Calculated properties

MnNi7Bi2As2 [I4/mmm] was studied in r2SCAN meta-GGA, where its net magnetization equals 0.35 Bohr magnetons per atom.

Within r2SCAN meta-GGA, orthorhombic VNi6Pt5 [Immm, No. 71] is found to have a net magnetization of 0.29 Bohr magnetons per atom.

Within r2SCAN+U, triclinic NaCrF6 [P-1, No. 2] is found to have a net magnetization of 0.12 Bohr magnetons per atom.

Within r2SCAN meta-GGA, VNi2 [Cmcm] is found to have a net magnetization of 0.36 Bohr magnetons per atom.

tetragonal Cs3Pu2Cl7 [I4/mmm, No. 139] was studied in r2SCAN+rVV10, where its net magnetization equals 1.00 Bohr magnetons per atom.

orthorhombic Ti6TaBi [Amm2, No. 38] was studied in r2SCAN meta-GGA, where its net magnetization equals 0.00 Bohr magnetons per atom.

cubic Sc2CoRh [Fm-3m, No. 225] was studied in r2SCAN meta-GGA, where its net magnetization equals 0.00 Bohr magnetons per atom.

Mn5Ge [Cmmm] was studied in r2SCAN meta-GGA, where its net magnetization equals 0.40 Bohr magnetons per atom.

monoclinic NaMn(SO4)2 [C2/m, No. 12] was studied in r2SCAN+U, where its net magnetization equals 0.00 Bohr magnetons per atom.

Within r2SCAN+rVV10, Hf3VSe8 [R-3m] is found to have a net magnetization of 0.09 Bohr magnetons per atom.

Within r2SCAN+rVV10, rhombohedral Tl3PbCe3Se8 [R-3m, No. 166] is found to have a net magnetization of 0.00 Bohr magnetons per atom.

Within r2SCAN meta-GGA, Ba3PaPu2O9 [C2/m] is found to have a net magnetization of 0.00 Bohr magnetons per atom.